formula	symmetry	case	theory	remark	energy of formation [eV per atom]	observed
ordered Cs0.25Rb0.75H	Pm-3m	-	r2SCAN meta-GGA	-	-0.25	-
Ge4Si3C	P3m1	-	DFT (PBE)	-	0.34	-
FeOCl-type titanium nitride iodide	-	-	SCAN	doubtful: it includes the strain energy of another functional's geometry	-1.46	-
Hf5Al2C3	R-3m	-	DFT (PBEsol)	-	-0.82	-
ordered HfS0.5Se1.5	P-3m1	ultrathin sheet, 1L	PET-OMat-S+D3(BJ) (machine-learned potential)	-	-1.33	-
ordered Cd0.4Hg0.2Zn0.4Se0.8S0.2	Cm	-	DFT (PBE)	-	-0.56	-
Sn3PbSe4	-	ultrathin sheet	DFT (PBE)	doubtful: it includes the strain energy of another functional's geometry	-0.42	-
ordered Ge0.5SiSn0.5C	Cm	-	r2SCAN+rVV10	doubtful: it includes the strain energy of another functional's geometry	0.28	-
As4S3Se3	Cm	sheet, 1 layer	PET-OMat-S+D3(BJ) (machine-learned potential)	-	-0.06	-
ordered Ta0.5Nb0.5As0.5P0.5	Imm2	-	MACE-MPA-0 (machine-learned potential)	-	-0.74	-
Sc4Zr3O12 (scandium zirconate)	R-3	-	r2SCAN meta-GGA	doubtful: it includes the strain energy of another functional's geometry	-3.76	-
In4N3As	Cm	-	DFT (PBEsol)	-	0.11	-
Cd4Hg2S3Se3	P3m1	-	PET-OMat-S (machine-learned potential)	-	-0.46	-
FeS	P4/nmm	-	DFT-LDA	-	-0.70	FeS (α, P-62c): formation enthalpy = -100 kJ/mol (298 K)
Sr2ZrRuO6	I4/m	-	revPBE	-	-2.49	-
ordered Mg0.5Zn0.5O	R-3m	-	DFT-LDA	doubtful: it includes the strain energy of another functional's geometry	-2.37	-